Crystal & Space group & Functional & ΔEf [eV atom⁻¹] \\
\hline
ZrTi2Al & #63 & r²SCAN & -0.3 \\
ZrN2I4 & P-1 & r²SCAN+rVV10 & -0.7 \\
Ba9Sb3N2 & P-3m1 & r²SCAN+rVV10 & -1.0 \\
SrB2Br8 & #15 & r²SCAN+rVV10 & -1.0 \\
AuSn2Te & #166 & r²SCAN+rVV10 & -0.2 \\
Rh2NiGe & Fm-3m & r²SCAN & -0.3 \\
NbSb2 & C2/m & r²SCAN & -0.3 \\
TaAgZn2 & #123 & r²SCAN & 0.0 \\